Computed values

[r²SCAN] half-Heusler MgPtSb (space group F-43m), (331) surface: surface formation energy = 0.99 J/m2
[PBEsol] (105)-oriented SmFe₂Si₂ surface (space group I4/mmm, no. 139), treated as non-magnetic: work function = 3.63 eV
[r²SCAN] (10-14)-oriented Mn₂Co₃Ge surface (space group P-3m1, no. 164): work function = 4.50 eV
[r²SCAN] GeMo₂O₆ (space group P4₂/mnm, no. 136): volume per atom = 10.5 Å3/atom
[r²SCAN] (010)-oriented Sc₂Ir₃Al₉ surface (space group Cmcm, no. 63): surface formation energy = 1.68 J/m2
[a calculation of effective masses (r²SCAN on HSE06's structure, without spin-orbit coupling)] Pb₄B₆O₁₃ (space group I-43m, no. 217): m*_DOS,e = 0.86 mₑ, hole DOS mass = 22.89 mₑ, mean hole effective mass m_h* = 8.29 mₑ, minimum CB to CB+1 separation ΔE_min around the CBM = 0.00 eV, lightest principal electron mass = 0.55 mₑ, effective electron mass m_n* in the direction of largest mass = 0.55 mₑ
[r²SCANh] La₁₆In₁₅IrO₄₈ (space group P-1, no. 2): calculated E_gap = 2.84 eV
[the Bethe-Salpeter equation (on r²SCAN's bands)] Mg7Zn8AlOF31 (space group Cmm2), gap: HSE06: E_b^BSE (lowest singlet exciton) = 0.982 eV, energy difference ΔE between the first non-dark singlet state and the lowest singlet state = 0.000 meV, singlet–triplet energy gap ΔE_ST = 43.5 meV